Calculated properties

Task: estimate the r²SCAN result for Zr_Y-Al_Y in bixbyite Y2O3 (charge +2, C1 symmetry).
Answer: mean distance from Al to 4 O neighbours (for the defect's Al) 1.852 Å and net spin moment 1 μB